formula & space group & system & theory & near-Fermi-level density of states (DOS, window half-width ≈ 0.2 eV) [states/eV per atom] \\
\hline
orthorhombic V$_{11}$Ru & Immm, no. 71 & (001) slab, film thickness 18.7 Å & DFT-r2SCAN & 1.247 \\
monoclinic TaSn$_{2}$PtSe$_{8}$ & Pm, no. 6 & 2D form, 1 layer thick & r²SCAN+D3(BJ) & 0.251 \\
orthorhombic TiV$_{5}$ & Cmmm, no. 65 & (100) slab, film thickness 6.5 Å & DFT-PBEsol & 1.675 \\
monoclinic Zn$_{4}$Ga$_{5}$Al$_{2}$ & C2/m, no. 12 & (001) slab, film thickness 12.1 Å & DFT-PBEsol & 0.374 \\